Th5Ir2Pt2Cd [P2/m]
functional: r²SCAN
K0: 118 GPa

magnesium metasilicate (MgSiO3) [Pnma]
functional: r²SCAN
K0: 167 GPa
expt.: bulk modulus = 246.4 GPa (perovskite (GdFeO3 type), Hill average)

CaMnO2 [I-42d]
functional: r²SCAN
K0: 100 GPa

Ti4ON3 [Pm-3m]
functional: r²SCAN
K0: 284 GPa